First-principles data

compound & space group & case & expt. & theory & result \\
\hline
RbLi3GeO4 & P-1 & - & - & r2SCAN & formation energy from the elements -2.02 eV per atom \\
CuAlPN3 & Cc & - & - & r2SCANh & mean atomic volume 10.1 Å³ per atom \\
CuScO3 & R3c & - & - & r2SCAN & formation energy from the elements -2.16 eV per atom \\
Fe2(NH3)2S3 & C2 & - & - & r2SCAN & maximum on-site magnetic moment 3.26 μB; saturation magnetization 0.00 T; lowest energy among non-FM spin configurations, referenced to FM -527 meV per magnetic atom \\
RbCrZrF7 & Cmcm & - & - & r2SCAN+U & mean atomic volume 15.3 Å³ per atom \\
TaMnB & P-62m & - & - & PBE & ρ 12.30 g cm⁻³; cohesive energy of the solid 6.74 eV per atom; total DOS at the Fermi energy 0.40 per eV per atom \\
Yb3O4Br & Cmcm & - & - & r2SCAN+rVV10 & formation energy from the elements -3.24 eV per atom \\
clinoenstatite-type magnesium metagermanate & - & - & MgGeO3 (phase not stated): formation enthalpy -1208.3 kJ/mol (298 K) & r2SCAN & formation energy from the elements -2.35 eV per atom \\
potassium acid sulfate & P2_1 & - & - & HSE06 & theoretical E_g^dir 7.67 eV \\
TmMg3 & P6_3/mmc & no spin & - & r2SCAN & mean atomic volume 24.3 Å³ per atom \\
Ba2TaO3N & Cmc21 & - & - & r2SCAN & theoretical E_g^dir 1.57 eV \\
scandium oxide chloride & P4/nmm & - & - & rev-vdW-DF2 & net magnetization 0.00 Bohr magnetons per atom \\
YPt5 & P6_3mc & - & - & r2SCAN & ρ 16.79 g cm⁻³; cohesive energy of the solid 6.09 eV per atom; total DOS at the Fermi energy 0.944 per eV per atom \\
PaRh6As4 & P-6m2 & - & - & r2SCAN & formation energy from the elements -0.66 eV per atom \\
K3Hg11 & Immm & - & - & r2SCAN & net magnetization 0.00 Bohr magnetons per atom \\
silver chromium disulfide & R3m & - & - & r2SCAN+rVV10 & formation energy from the elements -0.73 eV per atom \\